Simulation summary

- Pd3V4 (P6/mmm): DFT (r2SCAN) theoretical density 8.649 g/cm³, average nearest-neighbour interatomic distance 2.433 angstrom, lattice parameter a 5.018 angstrom, unit cell dimension c 4.605 angstrom, average bond length from Pd to its 12 closest atoms 2.683 angstrom